Computed values

Within DFT (r2SCAN), Zr₂GeSb₃ [P4̄m2] is found to have a formation enthalpy of -0.65 eV/atom.